{"compound": "CuSrF6", "space_group": "C2/m", "system": "keeping the CaCuF6 lattice", "method": "PBEsol+DMFT", "largest local d moment surviving at long times in the paramagnet [μ_B]": 0.778, "max. instantaneous d moment [μ_B]": 1.313, "quasiparticle mass renormalization": 2.321}
{"compound": "Pt2PdAsTe", "space_group": "P21/m", "system": "keeping the PdNi2AsTe lattice", "method": "PBEsol+DMFT", "largest local d moment surviving at long times in the paramagnet [μ_B]": 0.020, "max. instantaneous d moment [μ_B]": 0.723, "quasiparticle mass renormalization": 1.008}
{"compound": "AgNiBa4O8", "space_group": "Cmmm", "system": "uniaxial strain ε = +1% along [100]", "method": "PBEsol+DMFT", "largest local d moment surviving at long times in the paramagnet [μ_B]": 0.123, "max. instantaneous d moment [μ_B]": 1.209, "quasiparticle mass renormalization": 1.128}
{"compound": "FeCo3", "space_group": "Pm-3m", "system": "on the lattice of TiCo3", "method": "PBEsol+DMFT", "largest local d moment surviving at long times in the paramagnet [μ_B]": 2.021, "max. instantaneous d moment [μ_B]": 2.491}
{"compound": "NbRb3SeTe3", "space_group": "R3m", "method": "PBEsol+DMFT", "largest local d moment surviving at long times in the paramagnet [μ_B]": 0.046, "max. instantaneous d moment [μ_B]": 1.695}
{"compound": "MgCdNi4Ga2", "space_group": "Cmmm", "method": "PBEsol+DMFT", "largest local d moment surviving at long times in the paramagnet [μ_B]": 0.070, "max. instantaneous d moment [μ_B]": 0.929, "quasiparticle mass renormalization": 1.298}
{"compound": "VPd4Au3", "space_group": "Fmmm", "system": "-2% biaxial strain in the (001) plane", "method": "PBEsol+DMFT", "largest local d moment surviving at long times in the paramagnet [μ_B]": 2.135, "max. instantaneous d moment [μ_B]": 2.648}
{"compound": "Hf2MnRh", "space_group": "P4/mmm", "method": "PBEsol+DMFT", "largest local d moment surviving at long times in the paramagnet [μ_B]": 0.127, "max. instantaneous d moment [μ_B]": 1.739, "quasiparticle mass renormalization": 1.130}
{"compound": "TiMnF6", "space_group": "R-3", "method": "PBEsol+DMFT", "largest local d moment surviving at long times in the paramagnet [μ_B]": 4.893, "max. instantaneous d moment [μ_B]": 4.904}
{"compound": "MnY2S4", "space_group": "Fd-3m", "method": "PBEsol+DMFT", "largest local d moment surviving at long times in the paramagnet [μ_B]": 4.745, "max. instantaneous d moment [μ_B]": 4.772}
{"compound": "Ru4YSi6", "space_group": "I-42m", "method": "PBEsol+DMFT", "largest local d moment surviving at long times in the paramagnet [μ_B]": 0.055, "max. instantaneous d moment [μ_B]": 1.418, "quasiparticle mass renormalization": 1.067}
{"compound": "Ni3O", "space_group": "P6322", "system": "keeping the Ni3N lattice", "method": "PBEsol+DMFT", "largest local d moment surviving at long times in the paramagnet [μ_B]": 0.349, "max. instantaneous d moment [μ_B]": 1.074, "quasiparticle mass renormalization": 2.245}